First-principles data

Calculations on a neutral In vacancy defect (site 2 of 2) in HfIn2MnO6 [R3, #146] (40-atom supercell, elemental reference states) with HSE06 hybrid DFT (remark: doubtful: it includes the strain energy of another functional's geometry) yield a ΔE_f of 4.63 eV.
With r2SCAN meta-GGA, we obtain for a neutral S vacancy defect (site 3 of 3) in Zn3MgS3Te [Pm, #6] (32-atom supercell, elemental reference states) a ΔE_f of 4.07 eV.
Calculations on a neutral Hg vacancy defect (site 1 of 4) in Hg4CdMg2Te7 [Cm, #8] (42-atom supercell, elemental reference states) with WC (remark: doubtful: it includes the strain energy of another functional's geometry) yield a ΔE_f of 2.27 eV.
With HSE06 hybrid DFT, we obtain for a neutral Si antisite on the Ge site in Sn2GeSi9 [Pmm2, #25] (48-atom supercell, elemental reference states) (remark: doubtful: it includes the strain energy of another functional's geometry) a ΔE_f of -0.01 eV.
With WC, we obtain for a neutral Cl vacancy defect in SnCs2Cl2I2 [I4/mmm, #139] (35-atom supercell, elemental reference states) (remark: doubtful: it includes the strain energy of another functional's geometry) a ΔE_f of 3.43 eV.
With r²SCAN+D3(BJ)-ATM, we obtain for a neutral Nb vacancy defect (site 2 of 2) in ordered Ta0.5Nb0.5P [C2, #5] (36-atom supercell, elemental reference states) (remark: doubtful) a ΔE_f of 4.88 eV.
With SevenNet-0 (machine-learned potential), we obtain for a neutral Si antisite on the Co site (next to 4 Co and 4 Si) in Co3Si [Fm-3m, #225] (32-atom supercell, Co-rich conditions) a ΔE_f of 1.75 eV.
With HSE06 hybrid DFT, we obtain for a neutral Ti vacancy defect in Pd4Ti [I4/m, #87] (30-atom supercell, Pd-rich conditions) (remark: doubtful: it includes the strain energy of another functional's geometry) a ΔE_f of 0.47 eV.
With MACE-MPA-0 (machine-learned potential), we obtain for a neutral Al antisite on the Co site in AlGa4Co [I4/mcm, #140] (24-atom supercell, elemental reference states) a ΔE_f of 2.13 eV.
With HSE06 hybrid DFT, we obtain for a neutral C interstitial in Ge2SiC [Pm, #6] (24-atom supercell, elemental reference states) (remark: doubtful: it includes the strain energy of another functional's geometry) a ΔE_f of 2.69 eV.
Calculations on a neutral H interstitial in AuNiSr2N [P4/mmm, #123] (30-atom supercell, elemental reference states) with HSE06 hybrid DFT (remark: doubtful: it includes the strain energy of another functional's geometry) yield a ΔE_f of 0.13 eV.
Calculations on a neutral Nb vacancy in LiNb2O4 [Pnnm] (28-atom cell, from the pure elements) with r2SCAN meta-GGA (remark: doubtful: it includes the strain energy of another functional's geometry) yield a ΔE_f of 3.78 eV.
Calculations on a neutral W vacancy defect (next to 6 Ta and 2 W) in W5Ta3 [Im-3m, #229] (32-atom supercell, W-rich conditions) with HSE06 hybrid DFT (remark: doubtful: it includes the strain energy of another functional's geometry) yield a ΔE_f of 3.98 eV.
Calculations on a neutral O vacancy (5-fold site) in NaSr2Ta3O9 [P-3m1] (30-atom cell, from the pure elements) with SevenNet-0 (machine-learned potential) yield a ΔE_f of 6.20 eV.
Calculations on a neutral Nb antisite on the Mo site in MoNbSe4 [R3m, #160] (24-atom supercell, elemental reference states) with PET-OMat-S (machine-learned potential) (remark: doubtful: it includes the strain energy of another functional's geometry) yield a ΔE_f of -0.64 eV.
Calculations on a neutral Nb antisite on the Hf site in NbTiHf2Si8 [C222, #21] (36-atom supercell, elemental reference states) with PET-OMat-S (machine-learned potential) yield a ΔE_f of -0.32 eV.
Calculations on a neutral Ta vacancy (site 2 of 2) in Ta2NbWS8 [Pmm2] (24-atom cell, from the pure elements) with PET-OMat-S (machine-learned potential) (remark: doubtful: it includes the strain energy of another functional's geometry) yield a ΔE_f of 5.68 eV.
Calculations on a neutral Se vacancy defect (next to 1 Be) in Hg6CdBeSe8 [P-42m, #111] (32-atom supercell, elemental reference states) with DFT (PBEsol) yield a ΔE_f of 1.65 eV.
Calculations on a neutral Mg vacancy defect (next to 7 Mg and 7 Pd) in Pd3Mg4 [R-3, #148] (28-atom supercell, Mg-rich conditions) with HSE06 hybrid DFT (remark: doubtful: it includes the strain energy of another functional's geometry) yield a ΔE_f of 0.04 eV.
With PET-OMAD-S (machine-learned potential), we obtain for a neutral Mg antisite on the Au site in Au2Mg4Ca [P4_2/mnm, #136] (28-atom supercell, elemental reference states) a ΔE_f of 1.91 eV.
With DFT (PBEsol), we obtain for a neutral Cs vacancy defect (5-fold site) in MnCs3O3 [P1, #1] (28-atom supercell, elemental reference states) a ΔE_f of 0.74 eV.
With DFT-LDA, we obtain for a neutral Ni vacancy defect in AuNiV2 [P4/mmm, #123] (32-atom supercell, elemental reference states) (remark: doubtful: it includes the strain energy of another functional's geometry) a ΔE_f of 2.25 eV.
Calculations on a neutral In vacancy defect (next to 3 N and 1 P) in Al2In4N3P3 [Cm, #8] (36-atom supercell, elemental reference states) with DFT (PBEsol) yield a ΔE_f of 2.70 eV.
With optB88-vdW, we obtain for a neutral Ru antisite on the Al site in AlRu4Nb2Ti [R-3m, #166] (32-atom supercell, elemental reference states) (remark: doubtful: it includes the strain energy of another functional's geometry) a ΔE_f of 2.47 eV.